Computed values

| Formula | Case | Theory | Remark | ΔE_des of the etch product [eV] |
|---|---|---|---|---|
| HfF4(100) | reaction Hf(PMe3)* + 4 F* → Hf vacancy + HfF4(PMe3)(g) at a top Hf atom (originally bonded to 6 F), 1.52 nm² cell | rev-vdW-DF2//r2SCAN+rVV10 | not checked against measurements | 3.38 |